DFT results

The band of the O-H stretch of OH bonded to Si (2 modes per cell) at the reacting site after the step O-Hf(C5H5)2Cl* + H2O → O-Hf(C5H5)2(OH)* + HCl (earlier: HfCp2Cl2 binds at O-H and loses Cl as HCl) on low-cristobalite SiO₂(101) (single-silanol coverage: 4.9 nm⁻²) (in-plane cell area of 1.6 nm²) was studied in PBEsol (remark: such values missed their lab check in r2SCAN+rVV10; another conformer than in r2SCAN+rVV10; the product may have lower forms), where its intensity-weighted band centre (harmonic) equals 3714 cm^-1.
Within r2SCAN, Ti on Ru's site in amorphous Ru46W28N26 (mean over sites) (remark: not checked against measurements; a learned potential made the glass; some hops don't start from their lowest state; some hops differ from the host atom's; only 2 sites gave a value; sites were chosen for an easy hop of the host's atom) is found to have a binding energy to a neighboring Ru vacancy (positive = attractive) of 0.27 eV.